Within HSE06 hybrid DFT, Pt3AgCu4 in Pmm2 ([010] axis strained uniaxially by -3%) (remark: doubtful) is found to have an energy relative to the unstrained cell of 3.081 meV/atom.